MgCdGe2As4 (I-4), (213) surface
functional: r²SCAN+rVV10
remark: may be polar
E_surf: 0.86 J m⁻²

SnCdAg2Se3S (P1)
functional: r²SCAN+rVV10
formation energy per atom: -0.40 eV/atom

Sb4As2Se3 (P-3m1)
functional: r²SCAN+rVV10
computed energy gap: 0.00 eV

SbSi3Te6 (P21/m)
functional: r²SCAN+rVV10
formation energy per atom: 0.07 eV/atom

VTa16Mg7O48 (Fmmm)
functional: HSE06
formation energy per atom: -2.96 eV/atom

CuPN2 (I-42d)
functional: HSE06
computed energy gap: 3.25 eV

Pt8Ta (I4/mmm)
functional: r2SCAN
density: 20.85 g cm⁻³
E_compound − E_competing phases: -52 meV atom⁻¹
cohesive energy: 6.38 eV/atom
density of states at the Fermi level: 0.86 per eV per atom

Mg2Si5N8 (Cc), (111) surface
functional: r2SCAN
remark: may be polar
E_surf: 2.30 J m⁻²

BeTi (Pm-3m), (110) facet, slab: large
functional: r2SCAN
CO adsorption energy (r2SCAN): -3.18 eV

CdHgO2 (C2/m), (010) facet
functional: r2SCAN
E_surf: 0.65 J m⁻²

Ga2MgGeN4 (I-42m), (110) facet
functional: r2SCAN
E_surf: 1.99 J m⁻²

ZnIr17La27 (P1), (010) facet
functional: r2SCAN
E_surf: 0.83 J m⁻²

FeCaO2 (P-42_1m), Al_i center
functional: r²SCAN+U
total magnetic moment of the cell with one extra Al atom relative to the pristine cell: 1 μB

Hf2TiN (P63/mmc), (20-23) surface
functional: r2SCAN
E_surf: 2.12 J m⁻²

Sn3Zr5C (P6_3/mcm)
functional: r²SCAN+rVV10
formation energy per atom: -0.81 eV/atom

VSCl (Pmmn), (012) facet
functional: r²SCAN+rVV10
E_surf: 0.23 J m⁻²

Cd7MgO8 (P3m1)
functional: QSGW with the vertex
bandgap Eg (QSGW + vertex): 2.62 eV

ilmenite-type TiZnO3
functional: r²SCAN+rVV10
E_surf for the lowest-energy termination of the most easily formed face: 0.95 J m⁻²

La3ZnO (Cmcm), (130) surface
functional: r²SCAN+rVV10
work function φ: 2.78 eV

Ti7MoN8 (Fm-3m)
functional: PBEsol
bulk modulus K: 311 GPa

CuLaBaTe3 (Pnma), (101) facet
functional: r²SCAN+rVV10
ionization energy: 4.81 eV

In5CuTe8 (C2), gap: HSE06, wavelength: 589, thickness: 500
functional: r²SCAN with independent particles and HSE06's gap, at long wavelengths
static refractive index in the independent-particle approximation: 3.07
IPA birefringence Δn(0) in the static limit: 0.076

double perovskite IrCeSr2O6, (001) facet
functional: RPBE
ΔE_ads(CO) at the RPBE level: -2.371 eV

CaTi2N3 (Immm)
functional: r2SCAN
net magnetic moment μ: 0.00 μ_B/atom